With r²SCAN+rVV10, for the best-conducting or the mean polarisation, we obtain for O2 Sb1 Y2 (I4/mmm, no. 139) an Epl of the lowest plasmon mode (best-conducting or average polarization) of 2.30 eV. With PBEsol, for the best-conducting or the mean polarisation, we obtain for Li1 Ni1 Sn1 (R-3m, no. 166) (wavelength: 633, thickness: 10) an Epl of the lowest plasmon mode (best-conducting or average polarization) of 13.48 eV. Calculations on Nb2 Se3 (P2_1/m, no. 11) with r²SCAN+rVV10, for the best-conducting or the mean polarisation (remark: above a zero of ε1 at 1.44 eV that is too damped to count) yield an Epl of the lowest plasmon mode (best-conducting or average polarization) of 21.64 eV. With r²SCAN+rVV10, for the best-conducting or the mean polarisation, we obtain for As2 Cu1 Sc1 (P4/nmm, no. 129) an Epl of the lowest plasmon mode (best-conducting or average polarization) of 18.13 eV. Calculations on Al1 N5 Zr4 (P3m1, no. 156) with r²SCAN, for the best-conducting or the mean polarisation yield an Epl of the lowest plasmon mode (best-conducting or average polarization) of 2.89 eV. Calculations on Ba1 Sn1 (Pm-3m, no. 221) with r²SCAN+rVV10, for the best-conducting or the mean polarisation yield an Epl of the lowest plasmon mode (best-conducting or average polarization) of 9.48 eV. With r²SCAN, for the best-conducting or the mean polarisation, we obtain for SrYPt (Pnma) (remark: above a zero of ε1 at 1.03 eV that is too damped to count) an Epl of the lowest plasmon mode (best-conducting or average polarization) of 2.83 eV. With r²SCAN+rVV10, for the best-conducting or the mean polarisation, we obtain for Br8 Lu3 (P-3m1, no. 164) (wavelength: 633, thickness: 10) an Epl of the lowest plasmon mode (best-conducting or average polarization) of 1.09 eV.